Calculated properties

At the r2SCAN+rVV10 level, the reaction Si-H + CH3OH → Si-OCH3 + H2 of one molecule with one Si-H bond in hydrogenated amorphous silicon carbide (a-SiC:H, 42 at.% H, Si40C44H60 cell) (at one 1.49 Å bond picked as typical, with the attacked Si bonded to 1 H and 3 C, and the leaving H to 1 Si, with the molecule beside it, before it reacts) (remark: the glass is a bond-switching model) shows an interatomic distance from the attacked Si center to the leaving-group H of 1.50 Å, a distance between the attacked Si and the O of the molecule of 3.31 Å, an O(molecule)–H(transferred) distance of 0.97 Å and a distance between the leaving H and the transferred H of 2.06 Å.